First-principles data

At the r2SCAN level, BaFe4Sb12 in Im-3, cubic (remark: doubtful: it includes the strain energy of another functional's geometry) shows a heat of formation of -0.1 eV atom⁻¹.
At the r2SCAN level, zinc-blende niobium(III) nitride shows a heat of formation of -0.9 eV atom⁻¹. Experimentally, NbN (ε, hexagonal, P63/mmc) has a formation enthalpy of -236.6 kJ/mol.
At the LDA level, B4P3N in P-43m, cubic shows a heat of formation of -0.4 eV atom⁻¹.
At the WC level, Sr2MnO4 in I4/mmm (remark: doubtful: it includes the strain energy of another functional's geometry) shows a heat of formation of -2.7 eV atom⁻¹.
According to SCAN, CsInMo2O8 in P-3m1, trigonal has a heat of formation of -2.2 eV atom⁻¹.
At the LDA level, ordered Ge1.5Si1.5N4 in R3, rhombohedral shows a heat of formation of -0.9 eV atom⁻¹.
According to PBEsol, NiAs-type NbS in P63/mmc has a heat of formation of -1.1 eV atom⁻¹.
At the LDA level, InBN2 in P-6m2, hexagonal shows a heat of formation of 1.0 eV atom⁻¹.